DFT results

LuHCl [R-3m], sheet, 1 layer / rVV10 / cleavage energy: 0.30 J/m²
V2CoNiSi2 [No. 166], neutral vanadium-on-nickel antisite defect, 24 atoms per supercell / DFT-r2SCAN (remark: doubtful) / density of states within about 0.4 eV of the Fermi level: 0.650 states/eV per atom / spin polarisation near the Fermi level: -10.74 % / net spin moment of the cell: 2.045 μB / largest spin moment on one atom: 1.295 μB
AgAuAl2STe3 [P1] / DFT-PBEsol / volume: 27.1 Å³ per atom
TeAsI [No. 12], substitutional selenium on the arsenic site (Se_As), sublattice concentration 1/12 / r²SCAN+D4 (remark: doubtful: it includes the strain energy of another functional's geometry) / substitution energy: 0.94 eV